{"compound": "TaV6Ge6", "space_group": "No. 191", "method": "DFT-r2SCAN", "magnetic moment [μB/atom]": 0.00}
{"compound": "BiIrS", "space_group": "P213", "method": "DFT-PBE", "magnetic moment [μB/atom]": 0.00}
{"compound": "K3BP2", "space_group": "No. 15", "method": "DFT-PBE", "magnetic moment [μB/atom]": 0.00}
{"compound": "Mg2IrH6", "space_group": "No. 225", "method": "DFT-r2SCAN", "magnetic moment [μB/atom]": 0.00}
{"compound": "Sc2PtSi", "space_group": "No. 225", "method": "DFT-r2SCAN", "magnetic moment [μB/atom]": 0.00}
{"compound": "C3HS2Cl3", "space_group": "P-1", "method": "r2SCAN+D4", "magnetic moment [μB/atom]": 0.00}
{"compound": "MgMn4Se5", "space_group": "P63/mmc", "method": "r2SCAN+rVV10", "magnetic moment [μB/atom]": 0.00}
{"compound": "ThCoGa4", "space_group": "Cmcm", "method": "DFT-r2SCAN", "magnetic moment [μB/atom]": 0.00}